A neutral Se vacancy (site 4 of 5) in Sn₄PtSe₁₀ [#164] (45-site supercell) was studied in rVV10, where its DOS within ~0.4 eV of E_F equals 0.259 states/eV per atom.

The (010) facet of HfSiC₂ [#26] (t_film = 18.6 Å) was studied in OFR2 (remark: doubtful: it includes the strain energy of another functional's geometry), where its surface energy σ equals 2.18 J m-2.

Within r²SCAN+SOC, a neutral C vacancy in Ti₃AuC [#221] (40-site supercell) is found to have a DOS within ~0.4 eV of E_F of 0.689 states/eV per atom.

Within PBEsol, the (110) facet of Ni₃Te₂Se₄ [#12] (t_film = 14.4 Å) is found to have a DOS within ~0.2 eV of E_F of 0.618 states/eV per atom.